{"formula": "Pb4Sn2SeTe5", "sg": "P3m1, no. 156", "xc": "rSCAN", "theoretical band gap Eg [eV]": 0.61}
{"formula": "La2Rh4ZnGe3", "sg": "P-4m2, no. 115", "xc": "PBEsol", "remark": "without LO-TO splitting", "highest-frequency Γ mode without LO–TO splitting [cm-1]": 257}